Formula  Space group  System  Method  Remark  Result
Ca3 Cu1 Pd1  P2_1/m  -  r²SCAN  -  near-Fermi-level density of states (DOS, window half-width ≈ 0.2 eV) 0.447 states/eV per atom
Cd2 Hf1 N4 Zr1  P2/m  -  LDA+U  -  V/N 12.3 Å³ per atom
Ru5Pt4Mn  P4/mmm  -  PBEsol  not the ground state; doubtful  elastic stiffness coefficient c33 470.1 GPa; elastic stiffness coefficient c44 209.8 GPa; Poisson's ratio (Voigt–Reuss–Hill average) 0.274; longitudinal acoustic velocity (polycrystalline average) 5.792 km/s; aggregate shear-wave velocity V_S 3.234 km/s; elastic Debye temperature θ_D 448.0 K
BiSeI  P21/m  +0.5% biaxial strain in the (100) plane  mBEEF  -  harmonic mean of the directional hole effective masses 2.526 m_e
Bi1 Mn2 Na3 O6  C2/m  -  PBE0-1/3  -  calculated lowest direct bandgap 3.818 eV; maximum site-projected spin moment 3.791 μ_B
Bi1 Pb1 Rb1  P6_3mc  (11-20)-plane biaxial strain: +3%  GW (G₀W₀@HSE06)  -  calculated energy band gap 0.45 eV
TiSn3SSe7  P3m1  at 4 GPa  HSE12  -  calculated energy band gap 0.73 eV
Cr2 Mg1 O6 Ta1  R3  in the unit cell of MgV2TaO6  HSE06  -  magnetic moment per atom 0.70 μB per atom
Br1 Cl3 Cs2 Ge1  I4mm  in the unit cell of Cs2SnCl3Br  DD-PBE0  doubtful: differences from other cells or methods may come from unequal k-meshes, smearings or other settings  calculated lowest direct bandgap 3.603 eV
NaFeF6  R-3  -  MS1  -  V/N 12.5 Å³ per atom
Pb2 S1 Se3 Sn2  P4mm  -  PBEsol  without LO-TO splitting  maximum zone-center phonon frequency (no LO-TO splitting) 164 cm⁻¹
Co1 Ni2 Ru1 Si8  R-3m  -  vdW-DF2  -  near-Fermi-level density of states (DOS, window half-width ≈ 0.4 eV) 0.276 states/eV per atom